DFT results

At the hybrid DFT (HSE06) level, the La(Al)–F(O) center in alpha-alumina (charge 0, spin 1/2, about C1 symmetry, nucleus: O with 4 Al at 1.86 to 2.07 Å, 2.03 Å from the atom with the most spin) (remark: this charge is never the stable one) shows a p-orbital spin population in the atom's PAW sphere of 0.035 electrons.
According to hybrid DFT (HSE06), the Sc(Zr)–Sc(Zr) center in baddeleyite (zirconia) (charge -1, spin 1/2, about C1 symmetry, nucleus: O with 2 Zr at 2.02 to 2.05 Å and 1 Sc at 2.15 Å, 2.76 Å from the atom with the most spin) (remark: this charge is never the stable one) has a p-orbital spin population in the atom's PAW sphere of 0.018 electrons.